DFT results

When Ru₅Co₃Ni₂ (space group Amm2, orthorhombic) (Amm2 ordered phase, 40% dissimilar pairs) is calculated with OFR2 (remark: doubtful: it includes the strain energy of another functional's geometry), the energy difference ΔE with respect to the Amm2 arrangement having 60% dissimilar-atom pairs is 2.774 meV atom⁻¹.